Computed values

## Si replacing Ga near the interface of SiO2 on the polar GaN surfaces, depth 3.3 Å in the GaN, Ga-polar (0001) face against SiO2, interface 1
r2SCAN results
remark: one site in one model; one charge is only metastable; the same calculation in HSE06 missed its lab check
defect transition level (0/-1) above EV of GaN: 2.98 eV

## F on N's site with added H near the interface of Al2O3 on GaN(0001), depth 0.4 Å in the GaN, Ga-polar (0001) face against Al2O3, interface 1
HISS results
remark: one site in one model; the same calculation in HSE06 missed its lab check
defect transition level (+3/+1) above EV of GaN: 1.97 eV

## (V_N + H) near the interface of polar-oriented GaN with overlying Si3N4, depth 3.9 Å in the GaN, Ga-polar (0001) face against Si3N4, interface 1
HSE06 results
remark: one site in one model; a metastable level; the passivant doesn't stay bonded at the defect; this method missed its lab check
defect transition level (+2/+1) above EV of GaN: 2.35 eV

## H interstitial near where Al2SiO5 meets the (0001) face of GaN, 5.1 Å into GaN from interface 2, N face (000-1) of GaN against Al2SiO5, bonded to 1 N at charge +1 and to 3 Ga at charge -1
HSE06 results
remark: one site in one model; one charge is only metastable; this method missed its lab check
defect transition level (+1/0) above EV of GaN: 4.42 eV
energy from the +1/0 defect transition level up to the GaN CBM: -1.21 eV
(+1/0) charge transition level above the a-Al2SiO5 VBM: 5.37 eV
Ec − E(+1/0), amorphous Al2SiO5: 0.35 eV